First-principles data

rev-vdW-DF2 run on surface reaction NH3(ads) → NH2(ads) + H(ads) on Cp-covered Ir(111) (1.2 Cp nm⁻²), 1.61 nm² cell finished: N-H bond length in the transition state (breaking bond) = 1.65 Å, TS imaginary mode frequency with a frozen slab (absolute value) = 810 cm^-1, total net Bader charge of the adsorbed species in the TS geometry = -0.12 e, zero-point energy contribution to the forward activation barrier = -0.23 eV
rev-vdW-DF2 run on NH2* dissociation to NH* + H* at the (100) surface of rhodium finished: N-H bond length in the transition state (breaking bond) = 1.56 Å, TS imaginary mode frequency with a frozen slab (absolute value) = 1015 cm^-1, total net Bader charge of the adsorbed species in the TS geometry = -0.44 e, zero-point energy contribution to the forward activation barrier = -0.23 eV
rev-vdW-DF2 run on reaction Hf(CH3O)(MeCp)2(NH)* → Hf(CH3OH)(MeCp)2N* on Hf/N-terminated HfN(100) finished: N-H bond length in the transition state (breaking bond) = 1.55 Å, O-H separation at the saddle point for the nascent bond = 1.13 Å, TS imaginary mode frequency with a frozen slab (absolute value) = 717 cm^-1, total net Bader charge of the adsorbed species in the TS geometry = -0.78 e, zero-point energy contribution to the forward activation barrier = -0.05 eV
rev-vdW-DF2 run on CHCNH2(ads) → CHCNH(ads) + H(ads) on CoSi2(110) with mixed Co/Si termination finished: N-H bond length in the transition state (breaking bond) = 1.54 Å, TS imaginary mode frequency with a frozen slab (absolute value) = 1119 cm^-1, total net Bader charge of the adsorbed species in the TS geometry = -1.98 e, zero-point energy contribution to the forward activation barrier = -0.18 eV
rev-vdW-DF2 run on the reaction Ti(NH2)Cp2* → TiCp2(NH)* + H* on N/Ti-terminated TiN(100) finished: N-H bond length in the transition state (breaking bond) = 1.38 Å, TS imaginary mode frequency with a frozen slab (absolute value) = 1412 cm^-1, total net Bader charge of the adsorbed species in the TS geometry = -0.24 e, zero-point energy contribution to the forward activation barrier = -0.14 eV